Simulation summary

Calculations on a Hf atom (in a molecule with no bond to the surface; bonded to 2 Cl and 10 C) of intact adsorbed HfCp2Cl2 on amorphous SiO2 surface at a coverage of 4.1 OH per nm² (coverage 0.69 per nm²) with r2SCAN on r2SCAN+rVV10 geometries (remark: one small patch, and a learned potential made the glass; the surface is metastable, as it has a lower form) yield a ground-state partial charge on Hf from Bader analysis of 2.18 e, a Hf Bader charge (core-hole state, incl. hole charge) of 2.06 e and a gain in QTAIM electron population of the adsorbate due to the core hole (exaggerates the charge transfer) of 0.06.
Calculations on a surface Hf atom (bonded to 6 O, and to O of the adsorbate; 1.8 Å below the adsorbate-free surface's top heavy atom; one of 2 alike) beside reacted CF3COOH (split into C2F3O2 (on Hf) and H (on O)) on hydroxylated monoclinic HfO2(-111), with 2.3 terminal OH and 2.3 bridging OH per nm² (coverage 0.76 per nm²) with r2SCAN on r2SCAN+rVV10 geometries (remark: other products may be lower) yield a ground-state partial charge on Hf from Bader analysis of 2.67 e and a Hf Bader charge (core-hole state, incl. hole charge) of 2.81 e.